First-principles data

orthorhombic Cs5Nb2S4Cl9 (#71), evaluated at temperature T = 300 K
functional: r²SCAN+rVV10
frequency below which heat is carried (50%): 24 cm-1
frequency below which heat is carried (90%): 56 cm-1

monoclinic germanium monoarsenide, evaluated at temperature T = 300 K
functional: r²SCAN+rVV10
median speed (heat carriers along the best direction): 1.9 km/s
median lifetime (heat carriers along the best direction): 36 ps